Relaxed structures from a DFT study of these cases:
- an O vacancy with added 2 H near the interface of monoclinic HfO2(001) on amorphous SiO2
- an O vacancy near the interface of monoclinic HfO2(001) on amorphous SiO2

They can include metastable forms and reference structures, such as a clean host or a free molecule. Learned potentials proposed many of the starting structures, and made any amorphous part.

A periodic cell (H2Hf50O177Si39, charge +2), relaxed in r2SCAN:
268
Lattice="11.4649 0 0 0.1224 11.5557 0 0 0 26.6217" pbc="T T T"
O 0.533 4.095 0.03
O 10.485 1.854 0.081
O 2.885 8.66 0.072
O 7.939 8.863 0.102
O 3.445 11.335 0.093
O 1.186 6.747 0.201
O 6.12 4.176 0.285
O 2.774 2.308 0.497
O 9.645 5.306 0.534
O 0.591 9.322 0.494
O 7.451 0.28 0.592
Hf 5.684 11.419 0.63
O 5.477 7.027 0.728
Hf 3.565 6.796 0.896
Hf 9.996 9.033 0.948
Hf 0.774 2.251 1.192
Hf 7.736 4.518 1.207
Hf 9.122 0.808 1.369
Hf 4.698 3.204 1.353
Hf 2.4 10.108 1.531
Hf 0.128 5.599 1.554
O 3.593 4.926 1.742
Hf 6.818 8.026 1.657
O 1.184 0.329 1.77
O 8.291 2.713 1.792
O 5.835 9.76 1.882
O 10.63 7.375 1.999
O 5.456 1.47 2.353
O 10.121 10.714 2.39
O 0.9 3.791 2.525
O 7.74 6.189 2.451
O 3.278 8.368 2.558
O 10.804 1.768 2.726
O 8.607 8.692 2.719
O 6.283 4.049 2.806
O 1.643 6.288 2.836
O 3.824 10.974 2.812
O 3.517 2.867 3.21
O 10.317 5.134 3.228
O 8.123 0.574 3.261
O 1.226 9.747 3.261
O 5.873 7.603 3.478
Hf 0.203 0.016 3.625
Hf 7.128 2.31 3.643
Hf 2.607 4.639 3.668
Hf 9.492 6.986 3.682
Hf 4.824 9.369 3.737
Hf 3.963 1.08 4.005
Hf 10.845 3.372 4.122
Hf 6.309 5.714 4.136
Hf 1.761 7.952 4.102
Hf 8.659 10.328 4.067
O 1.923 0.801 4.414
O 8.839 3.046 4.503
O 4.31 5.41 4.469
O 6.645 10.051 4.463
O 11.217 7.579 4.569
O 5.853 1.338 5.027
O 10.532 10.564 5.044
O 1.287 3.654 5.089
O 8.211 5.94 5.111
O 3.629 8.271 5.155
O 11.129 1.481 5.334
O 6.584 3.813 5.372
O 2.048 6.096 5.422
O 8.938 8.4 5.38
O 4.375 10.736 5.396
O 3.578 2.088 5.885
O 1.353 9.003 5.924
O 8.268 11.337 5.914
O 10.48 4.398 5.956
O 5.948 6.635 6.032
Hf 1.577 1.761 6.255
Hf 8.471 4.067 6.315
Hf 3.918 6.382 6.342
Hf 10.843 8.64 6.322
Hf 6.285 10.984 6.285
Hf 9.898 0.427 6.682
Hf 5.303 2.79 6.665
Hf 7.704 7.344 6.75
Hf 3.087 9.672 6.736
Hf 0.753 5.082 6.756
O 8.953 2.243 7.142
O 4.359 4.577 7.145
O 6.727 9.141 7.112
O 2.142 11.475 7.059
O 11.284 6.876 7.241
O 6.179 1.094 7.654
O 1.632 3.385 7.704
O 10.853 10.296 7.65
O 8.565 5.665 7.775
O 3.987 7.971 7.766
O 0.08 1.306 7.946
O 6.999 3.644 7.985
O 4.791 10.523 8.041
O 2.412 5.954 8.054
O 9.316 8.207 8.07
O 8.76 0.059 8.523
O 4.229 2.478 8.495
O 1.982 9.316 8.522
O 11.126 4.723 8.624
O 6.63 7.017 8.66
Hf 7.891 1.873 8.866
Hf 5.665 8.77 8.884
Hf 1.063 11.134 8.862
Hf 3.293 4.262 8.957
Hf 10.218 6.518 9.052
Hf 4.641 0.707 9.232
Hf 0.156 2.911 9.348
Hf 7.083 5.196 9.41
Hf 2.463 7.58 9.443
Hf 9.36 9.841 9.351
O 2.705 0.243 9.676
O 7.302 9.525 9.834
O 9.623 2.429 9.859
O 5.085 4.899 9.881
O 0.496 7.139 9.934
O 11.216 10.145 10.193
O 6.521 0.763 10.277
O 2.013 3.208 10.293
O 8.928 5.391 10.436
O 4.425 7.885 10.409
O 0.463 1.001 10.538
O 7.313 3.259 10.511
O 2.845 5.652 10.646
H 5.115 10.256 10.59
O 9.634 7.911 10.797
O 4.305 1.688 11.034
O 2.082 8.851 11.146
O 11.239 3.875 11.248
O 8.96 10.95 11.165
Hf 2.311 1.215 11.526
O 6.699 6.145 11.539
Hf 9.222 3.589 11.568
Hf 7.067 10.586 11.568
Hf 4.708 5.881 11.667
Hf 0.103 8.237 11.749
Hf 6.115 2.223 11.802
Hf 10.769 11.544 11.837
Hf 3.823 9.409 11.912
Hf 1.549 4.595 12.023
Hf 8.5 6.876 12.332
O 3.116 11.154 12.307
O 5.006 3.864 12.521
O 7.499 8.773 12.5
O 1.466 6.86 12.584
O 10.992 9.838 12.706
O 9.649 1.67 12.793
O 2.533 2.892 12.828
O 7.221 0.711 12.867
O 7.623 3.102 13.033
O 3.998 7.704 13.033
O 5.512 10.502 13.033
O 0.747 0.624 13.108
O 9.349 4.968 13.065
O 10.514 7.051 13.202
O 3.283 5.377 13.29
H 7.163 8.752 13.407
O 4.764 1.579 13.578
Si 3.973 3.09 13.562
Si 2.703 6.863 13.626
Si 8.262 1.741 13.658
O 0.472 4.735 13.652
Si 10.606 5.554 13.963
Si 5.045 0.034 14.219
O 1.62 9.792 14.239
O 8.064 6.984 14.304
Si 0.876 11.274 14.45
O 3.967 10.95 15.043
O 10.827 11.049 15.03
O 3.836 3.467 15.074
O 2.286 7.383 15.094
O 6.167 0.242 15.343
O 8.207 1.695 15.27
O 10.391 5.345 15.543
Si 1.608 8.793 15.546
O 8.97 9.141 15.479
O 1.595 0.415 15.659
Si 8.258 7.683 15.746
O 11.519 8.661 15.936
Si 10.352 9.806 15.982
Si 6.887 1.384 16.232
Si 2.953 11.112 16.29
O 5.983 2.731 16.39
O 6.793 7.871 16.371
Si 4.593 3.581 16.493
O 4.777 5.165 16.719
O 2.448 9.606 16.679
O 9.082 6.934 16.941
Si 10.282 5.858 17.083
O 3.493 0.345 17.513
O 3.542 2.991 17.549
O 0.204 6.556 17.528
O 10.204 10.359 17.468
O 4.601 7.709 17.618
O 7.193 0.78 17.689
Si 6.108 8.318 17.759
O 6.334 9.906 17.831
Si 4.234 6.147 17.902
O 2.659 5.989 18.111
O 10.018 4.72 18.236
Si 3.103 1.681 18.373
O 1.524 1.643 18.665
Si 7.032 11.075 18.71
Si 1.24 6.375 18.758
O 6.696 7.691 19.145
Si 10.066 10.591 19.055
O 5.044 5.645 19.204
O 10.745 0.375 19.44
O 8.47 10.687 19.361
O 1.369 7.737 19.594
O 3.99 1.711 19.699
Si 10.739 4.392 19.694
O 0.679 5.2 19.712
Si 0.404 1.46 19.833
O 11.059 2.841 19.946
O 10.766 9.372 19.863
O 5.942 11.357 19.862
Si 6.19 6.428 20.027
O 7.438 5.465 20.317
O 1.826 10.146 20.439
Si 0.745 8.928 20.467
Si 4.834 0.769 20.696
O 9.837 4.852 20.957
O 1.2 1.017 21.195
O 5.489 6.818 21.447
O 5.867 1.696 21.507
Si 8.361 5.008 21.565
Si 2.205 11.248 21.584
O 3.813 11.543 21.573
O 5.241 4.188 21.947
O 0.551 8.488 22.02
O 7.769 3.588 22.143
Si 6.265 2.997 22.354
Si 5.045 5.693 22.525
O 8.316 6.173 22.718
O 1.709 10.614 23.017
O 3.549 5.821 23.06
Si 0.745 9.331 23.386
O 5.994 5.819 23.834
O 6.059 2.488 23.891
O 10.774 9.8 23.947
Si 7.386 6.585 23.995
O 10.128 0.701 24.307
O 1.693 4.721 24.335
O 7.117 8.152 24.254
O 11.249 2.987 24.391
Si 3.215 5.185 24.518
O 8.276 10.415 24.482
O 3.526 1.424 24.571
O 1.335 8.397 24.572
O 10.683 5.497 24.747
Si 9.806 10.767 24.78
Si 4.798 2.436 24.873
O 4.113 3.888 24.919
Si 0.326 4.369 25.037
Si 11.089 1.616 25.179
O 8.115 6.013 25.341
Si 7.274 9.411 25.271
O 1.119 1.073 25.669
O 3.462 6.236 25.669
O 5.938 10.194 25.697
Si 9.669 6.211 25.773
Si 2.755 1.098 25.959
O 10.129 7.721 26.004
Si 1.385 8.227 26.169
O 5.206 1.836 26.352
O 9.97 10.779 26.406

A periodic cell (H2Hf50O177Si39), relaxed in r2SCAN:
268
Lattice="11.4649 0 0 0.1224 11.5557 0 0 0 26.6217" pbc="T T T"
O 0.526 4.111 0.045
O 10.488 1.863 0.092
O 2.875 8.676 0.073
O 7.936 8.867 0.11
O 3.45 11.353 0.085
O 1.175 6.759 0.204
O 6.141 4.2 0.298
O 2.77 2.33 0.499
O 9.637 5.327 0.531
O 0.582 9.337 0.501
O 7.449 0.294 0.595
O 5.463 7.059 0.729
Hf 5.678 11.438 0.676
Hf 3.555 6.818 0.931
Hf 9.991 9.046 0.974
Hf 0.772 2.268 1.216
Hf 7.748 4.528 1.242
Hf 9.115 0.821 1.39
Hf 4.717 3.227 1.38
Hf 2.402 10.128 1.539
Hf 0.125 5.617 1.584
O 3.609 4.943 1.746
Hf 6.817 8.026 1.681
O 1.185 0.347 1.761
O 8.303 2.723 1.801
O 5.86 9.774 1.895
O 10.624 7.388 2.003
O 5.462 1.478 2.35
O 10.12 10.724 2.385
O 0.904 3.806 2.538
O 7.739 6.202 2.466
O 3.283 8.385 2.554
O 10.805 1.781 2.731
O 8.607 8.701 2.729
O 6.288 4.056 2.822
O 1.661 6.302 2.827
O 3.845 10.995 2.78
O 3.535 2.89 3.217
O 10.316 5.152 3.233
O 8.122 0.586 3.265
O 1.233 9.768 3.251
O 5.866 7.611 3.483
Hf 0.208 0.037 3.641
Hf 7.142 2.33 3.683
Hf 2.618 4.658 3.696
Hf 9.485 7.006 3.723
Hf 4.829 9.388 3.751
Hf 3.97 1.092 4.02
Hf 1.764 7.971 4.118
Hf 8.657 10.338 4.095
Hf 10.853 3.392 4.151
Hf 6.313 5.73 4.18
O 1.93 0.827 4.394
O 8.85 3.069 4.509
O 4.317 5.42 4.485
O 6.647 10.043 4.477
O 11.22 7.589 4.566
O 5.856 1.366 5.022
O 10.536 10.596 5.029
O 1.306 3.677 5.094
O 8.215 5.969 5.127
O 3.636 8.29 5.154
O 11.143 1.509 5.326
O 6.601 3.833 5.385
O 2.059 6.12 5.421
O 8.947 8.428 5.397
O 4.372 10.763 5.357
O 3.586 2.096 5.888
O 1.351 9.027 5.888
O 8.266 11.361 5.906
O 10.498 4.418 5.962
O 5.947 6.655 6.051
Hf 1.586 1.776 6.272
Hf 10.851 8.647 6.347
Hf 6.278 10.98 6.317
Hf 8.478 4.108 6.351
Hf 3.917 6.402 6.391
Hf 9.892 0.46 6.683
Hf 5.312 2.803 6.693
Hf 3.091 9.689 6.741
Hf 0.78 5.1 6.788
Hf 7.671 7.402 6.835
O 2.125 11.483 7.018
O 8.963 2.277 7.137
O 4.376 4.587 7.15
O 11.31 6.882 7.235
O 6.737 9.188 7.163
O 6.207 1.11 7.647
O 10.842 10.327 7.622
O 1.65 3.385 7.707
O 8.574 5.686 7.791
O 3.987 8.009 7.765
O 0.081 1.325 7.931
O 4.795 10.585 7.947
O 7.011 3.665 7.992
O 2.449 5.964 8.058
O 9.363 8.215 8.067
O 1.89 9.315 8.443
O 8.774 0.095 8.496
O 4.257 2.478 8.503
O 11.147 4.726 8.626
O 6.641 7.049 8.705
Hf 1.056 11.138 8.845
Hf 7.891 1.896 8.878
Hf 3.311 4.264 8.986
Hf 5.58 8.855 9.048
Hf 10.251 6.533 9.075
Hf 4.659 0.678 9.238
Hf 9.359 9.876 9.338
Hf 0.168 2.909 9.358
Hf 7.084 5.238 9.44
Hf 2.547 7.675 9.476
O 2.678 0.325 9.601
O 7.384 9.494 9.793
H 3.86 9.574 9.809
O 9.637 2.442 9.853
O 5.111 4.831 9.893
O 0.528 7.132 9.921
O 11.239 10.128 10.182
O 6.547 0.779 10.258
O 2.019 3.179 10.296
O 8.966 5.385 10.449
O 4.525 7.561 10.431
O 0.445 0.994 10.533
O 7.34 3.255 10.523
O 2.835 5.582 10.661
O 9.663 7.879 10.8
O 4.315 1.676 11.038
O 8.967 10.972 11.113
O 2.087 8.777 11.158
O 11.253 3.869 11.258
Hf 2.313 1.198 11.5
Hf 7.021 10.524 11.53
Hf 9.232 3.58 11.571
O 6.748 6.083 11.552
Hf 4.72 5.886 11.659
Hf 0.147 8.212 11.733
Hf 3.951 9.427 11.748
Hf 6.126 2.207 11.791
Hf 10.76 11.505 11.816
Hf 1.571 4.574 12.037
O 3.122 11.117 12.211
Hf 8.53 6.856 12.313
O 7.558 8.754 12.501
O 5.027 3.816 12.553
O 1.47 6.824 12.604
O 11 9.811 12.703
O 9.655 1.637 12.795
O 2.538 2.863 12.834
O 7.203 0.683 12.864
O 7.637 3.077 13.038
O 4.037 7.698 12.973
O 5.503 10.463 13.034
O 0.749 0.62 13.102
O 9.361 4.946 13.083
O 10.53 7.03 13.216
O 3.306 5.372 13.304
H 7.187 8.726 13.393
O 4.756 1.534 13.59
Si 8.258 1.701 13.636
Si 3.983 3.046 13.556
Si 2.753 6.881 13.587
O 0.484 4.7 13.678
Si 10.625 5.535 13.96
O 1.618 9.811 14.246
Si 5.165 11.551 14.206
O 8.069 6.958 14.314
Si 0.87 11.279 14.438
O 3.957 10.943 15.049
O 10.825 11.038 15.038
O 3.825 3.422 15.075
O 2.337 7.405 15.069
O 8.201 1.659 15.259
O 6.153 0.2 15.355
Si 1.624 8.791 15.521
O 8.975 9.123 15.503
O 10.403 5.334 15.553
O 1.579 0.421 15.665
Si 8.261 7.661 15.739
O 11.533 8.634 15.923
Si 10.37 9.78 15.971
Si 6.882 1.354 16.21
Si 2.936 11.108 16.278
O 5.981 2.705 16.395
O 6.797 7.865 16.377
Si 4.591 3.556 16.476
O 4.772 5.142 16.713
O 2.434 9.604 16.684
O 9.068 6.912 16.955
Si 10.276 5.846 17.08
O 3.471 0.334 17.518
O 10.236 10.326 17.47
O 3.547 2.987 17.558
O 0.186 6.556 17.555
O 4.596 7.691 17.614
O 7.197 0.765 17.681
Si 6.101 8.306 17.753
O 6.314 9.896 17.849
Si 4.227 6.128 17.886
O 2.651 5.978 18.114
O 10.019 4.703 18.239
Si 3.098 1.673 18.365
O 1.517 1.659 18.67
Si 7.035 11.068 18.702
Si 1.234 6.364 18.765
Si 10.075 10.575 19.045
O 6.682 7.682 19.147
O 5.031 5.63 19.198
O 8.476 10.671 19.348
O 10.746 0.366 19.437
O 1.37 7.718 19.617
O 3.981 1.699 19.698
Si 10.733 4.384 19.696
O 0.678 5.184 19.72
Si 0.401 1.455 19.833
O 10.77 9.368 19.877
O 5.963 11.368 19.871
O 11.047 2.831 19.965
Si 6.171 6.419 20.021
O 7.42 5.457 20.313
O 1.834 10.134 20.443
Si 0.748 8.919 20.477
Si 4.838 0.771 20.694
O 9.824 4.854 20.953
O 1.202 1.007 21.191
O 5.467 6.817 21.437
O 5.855 1.712 21.51
Si 8.349 5.02 21.563
Si 2.21 11.241 21.584
O 3.82 11.536 21.57
O 5.227 4.198 21.961
O 0.553 8.488 22.032
O 7.757 3.603 22.15
Si 6.254 3.008 22.366
Si 5.035 5.706 22.536
O 8.305 6.203 22.695
O 1.715 10.614 23.016
O 3.543 5.843 23.078
Si 0.739 9.339 23.396
O 6 5.844 23.828
O 6.058 2.496 23.898
O 10.767 9.824 23.932
Si 7.39 6.618 23.989
O 10.126 0.717 24.316
O 7.108 8.181 24.254
O 11.24 3.004 24.406
O 1.699 4.716 24.35
Si 3.213 5.205 24.542
O 8.273 10.427 24.488
O 3.526 1.456 24.578
O 1.323 8.41 24.583
O 10.695 5.518 24.752
Si 9.802 10.781 24.79
Si 4.802 2.458 24.894
O 4.134 3.918 24.917
Si 0.326 4.382 25.057
Si 11.089 1.629 25.194
O 8.132 6.039 25.314
Si 7.267 9.432 25.293
O 1.122 1.08 25.654
O 3.451 6.258 25.687
O 5.934 10.218 25.714
Si 9.677 6.236 25.777
Si 2.753 1.119 25.969
O 10.132 7.746 25.999
Si 1.374 8.24 26.184
O 5.211 1.864 26.365
O 9.972 10.786 26.407

A periodic cell (H2Hf50O177Si39, charge -1, net moment 1 μB), relaxed in r2SCAN:
268
Lattice="11.4649 0 0 0.1224 11.5557 0 0 0 26.6217" pbc="T T T"
O 0.523 4.093 0.049
O 10.489 1.844 0.096
O 2.871 8.657 0.081
O 7.931 8.849 0.111
O 3.447 11.333 0.081
O 1.163 6.741 0.197
O 6.147 4.181 0.295
O 2.766 2.309 0.499
O 9.638 5.309 0.529
O 0.578 9.321 0.506
O 7.445 0.267 0.609
O 5.448 7.036 0.746
Hf 5.67 11.421 0.7
Hf 3.54 6.798 0.957
Hf 9.987 9.03 0.982
Hf 0.771 2.247 1.224
Hf 7.751 4.506 1.244
Hf 9.114 0.801 1.401
Hf 4.724 3.21 1.389
Hf 2.402 10.111 1.548
Hf 0.126 5.598 1.59
O 3.608 4.914 1.742
Hf 6.816 7.999 1.686
O 1.185 0.328 1.761
O 8.305 2.701 1.797
O 5.861 9.747 1.89
O 10.623 7.368 1.997
O 5.467 1.456 2.349
O 10.123 10.702 2.386
O 0.908 3.785 2.541
O 7.741 6.179 2.461
O 3.287 8.369 2.556
O 10.806 1.76 2.732
O 8.608 8.681 2.724
O 6.29 4.033 2.818
O 1.677 6.287 2.812
O 3.858 10.982 2.766
O 3.546 2.873 3.224
O 10.323 5.134 3.23
O 8.133 0.571 3.276
O 1.243 9.753 3.26
O 5.878 7.594 3.492
Hf 0.21 0.021 3.653
Hf 7.144 2.312 3.693
Hf 2.618 4.637 3.706
Hf 9.485 6.988 3.726
Hf 4.833 9.37 3.754
Hf 3.973 1.071 4.03
Hf 1.769 7.95 4.132
Hf 8.66 10.315 4.104
Hf 10.856 3.371 4.161
Hf 6.316 5.705 4.187
O 1.934 0.81 4.388
O 8.852 3.056 4.499
O 4.319 5.406 4.473
O 6.65 10.033 4.464
O 11.222 7.57 4.559
O 5.862 1.343 5.019
O 10.545 10.575 5.03
O 1.311 3.657 5.095
O 8.219 5.95 5.117
O 3.644 8.27 5.148
O 11.15 1.491 5.324
O 4.374 10.747 5.344
O 6.604 3.808 5.381
O 2.062 6.099 5.412
O 8.947 8.409 5.38
O 3.592 2.062 5.896
O 1.358 8.989 5.902
O 8.274 11.316 5.919
O 10.497 4.401 5.956
O 5.951 6.609 6.056
Hf 1.59 1.751 6.285
Hf 6.278 10.956 6.322
Hf 8.477 4.083 6.36
Hf 3.921 6.377 6.394
Hf 10.849 8.627 6.352
Hf 9.897 0.44 6.702
Hf 5.319 2.775 6.71
Hf 3.107 9.667 6.749
Hf 0.776 5.076 6.798
Hf 7.675 7.383 6.829
O 2.122 11.455 7.008
O 8.967 2.258 7.121
O 4.368 4.554 7.137
O 6.701 9.141 7.133
O 11.316 6.867 7.234
O 6.215 1.074 7.636
O 10.863 10.296 7.623
O 1.653 3.357 7.703
O 8.568 5.668 7.776
O 3.994 7.985 7.751
O 0.089 1.303 7.933
O 4.792 10.556 7.927
O 7.016 3.642 7.992
O 2.445 5.922 8.041
O 9.351 8.204 8.038
O 8.825 0.102 8.501
O 4.288 2.455 8.522
O 1.947 9.306 8.466
O 11.148 4.703 8.616
O 6.662 7.05 8.714
Hf 7.901 1.885 8.905
Hf 1.073 11.121 8.86
Hf 3.312 4.216 8.992
Hf 10.223 6.518 9.082
Hf 5.604 8.82 9.065
Hf 4.693 0.63 9.254
Hf 0.155 2.889 9.371
Hf 2.487 7.59 9.448
Hf 9.371 9.858 9.351
Hf 7.09 5.219 9.454
O 2.683 0.326 9.591
O 7.377 9.605 9.71
O 9.633 2.437 9.862
O 5.107 4.824 9.872
O 0.527 7.066 9.919
H 4.075 9.767 9.912
O 6.588 0.83 10.233
O 11.264 10.113 10.185
O 2.014 3.137 10.292
O 4.382 7.489 10.32
O 8.967 5.36 10.41
O 0.444 0.977 10.538
O 7.333 3.281 10.54
O 2.806 5.52 10.653
O 9.698 7.887 10.723
O 4.315 1.627 11.053
O 2.099 8.77 11.12
O 8.989 10.967 11.114
H 5.753 9.006 11.161
O 11.251 3.853 11.262
Hf 2.316 1.184 11.504
O 6.72 6.138 11.533
Hf 9.212 3.611 11.591
Hf 4.706 5.878 11.632
Hf 7.082 10.385 11.633
Hf 0.134 8.21 11.708
Hf 6.135 2.155 11.786
Hf 3.944 9.419 11.774
Hf 10.763 11.501 11.826
Hf 1.553 4.55 12.044
O 3.063 11.093 12.23
Hf 8.443 7.014 12.406
O 5.026 3.816 12.506
O 7.789 8.815 12.52
O 1.46 6.823 12.584
O 11.036 9.804 12.704
O 9.656 1.62 12.807
O 2.542 2.852 12.841
O 7.21 0.636 12.882
O 7.619 3.04 13.044
O 4.022 7.67 12.95
O 0.733 0.637 13.136
O 9.369 4.897 13.113
O 5.453 10.481 13.057
O 10.502 7.036 13.196
O 3.295 5.355 13.295
Si 3.997 3.067 13.536
O 4.777 1.559 13.596
Si 8.258 1.67 13.637
Si 2.738 6.862 13.57
O 0.487 4.73 13.691
Si 10.605 5.545 13.955
Si 5.031 0.014 14.216
O 1.619 9.818 14.263
O 8.09 6.861 14.397
Si 0.846 11.276 14.453
O 10.797 11.013 15.037
O 3.863 3.454 15.059
O 2.333 7.397 15.055
O 3.921 11.012 15.062
O 8.201 1.643 15.267
O 6.129 0.206 15.382
Si 1.625 8.781 15.517
O 10.418 5.367 15.564
O 8.964 9.098 15.556
O 1.522 0.4 15.719
Si 8.24 7.642 15.774
O 11.536 8.621 15.929
Si 10.364 9.758 15.98
Si 6.885 1.352 16.215
Si 2.906 11.104 16.296
O 5.994 2.709 16.421
O 6.777 7.84 16.416
Si 4.601 3.554 16.474
O 4.775 5.136 16.748
O 2.446 9.581 16.685
O 9.047 6.903 17.009
Si 10.268 5.852 17.091
O 3.539 2.965 17.532
O 10.264 10.321 17.482
O 3.432 0.307 17.559
O 0.172 6.566 17.588
O 4.575 7.689 17.65
O 7.204 0.762 17.69
Si 6.083 8.305 17.776
Si 4.215 6.123 17.91
O 6.302 9.894 17.865
O 2.639 5.961 18.13
O 10.026 4.69 18.245
Si 3.088 1.672 18.368
O 1.51 1.686 18.693
Si 7.037 11.066 18.704
Si 1.227 6.36 18.783
Si 10.079 10.57 19.049
O 5.009 5.634 19.233
O 6.658 7.694 19.182
O 8.479 10.662 19.349
O 10.744 0.364 19.454
O 1.38 7.713 19.637
O 3.984 1.71 19.697
Si 10.726 4.382 19.705
O 0.672 5.181 19.744
Si 0.394 1.459 19.848
O 10.773 9.367 19.893
O 5.969 11.373 19.879
O 11.033 2.83 19.994
Si 6.154 6.424 20.045
O 7.404 5.458 20.327
Si 0.752 8.916 20.486
O 1.835 10.134 20.451
Si 4.837 0.777 20.69
O 9.812 4.858 20.959
O 1.197 1.005 21.206
O 5.852 1.716 21.513
O 5.462 6.818 21.468
Si 8.339 5.021 21.57
Si 2.211 11.241 21.591
O 3.819 11.541 21.569
O 5.218 4.195 21.976
O 0.56 8.483 22.041
O 7.75 3.603 22.16
Si 6.248 3.007 22.376
Si 5.028 5.7 22.558
O 8.297 6.203 22.703
O 1.72 10.61 23.023
O 3.536 5.837 23.097
Si 0.743 9.335 23.405
O 5.997 5.829 23.847
O 6.055 2.486 23.905
O 10.767 9.818 23.932
Si 7.383 6.611 24.002
O 10.118 0.704 24.32
O 7.094 8.173 24.262
O 11.235 2.987 24.41
O 1.695 4.696 24.356
O 8.27 10.41 24.49
O 3.525 1.442 24.581
Si 3.207 5.191 24.56
O 1.325 8.405 24.589
O 10.691 5.502 24.752
Si 9.799 10.767 24.795
Si 4.8 2.444 24.904
O 4.13 3.903 24.921
Si 0.321 4.365 25.064
Si 11.086 1.611 25.2
O 8.131 6.031 25.32
Si 7.26 9.423 25.303
O 1.12 1.058 25.646
O 3.442 6.241 25.704
O 5.93 10.213 25.719
Si 9.678 6.224 25.781
Si 2.75 1.1 25.971
O 10.13 7.736 25.994
Si 1.371 8.225 26.192
O 5.209 1.847 26.37
O 9.969 10.769 26.409
